First-principles data

Task: estimate the LAK with a full core hole on r2SCAN geometries result for the mean spectrum of 8 random O atoms in glassy InGaZnO4 (defect-free, quenched sample 4, 1 eV broadening, energy scale calibrated to ZnO's measured peak) (remark: not checked against measurements; a learned potential made the glass).
Answer: O K-edge peak absorption cross section (single peak) 0.94 Mb

Q: What does LAK with a full core hole on r2SCAN geometries give for an O atom (of a hydroxyl; neighbours Ga at 1.93 Å (which has 5 O), In at 2.12 Å (5 O); H at 0.993 Å; 0.99 Å from the defect) at interstitial H (charge +1; as a hydroxyl; nearest metals Ga at 2.4 Å, In at 2.6 Å, In at 2.6 Å, In at 2.9 Å and In at 3.2 Å) in amorphous ternary oxide containing indium and gallium in a mole ratio of 1 to 1 (1 eV broadening, energy scale calibrated to ZnO's measured peak) (remark: not checked against measurements; a learned potential made the glass)?
A: The O K-edge absorption intensity at the top of peak 1 of 2 (as a cross section) is 1.57 Mb and the σ_abs at O K-edge peak 2 of 2 is 0.39 Mb.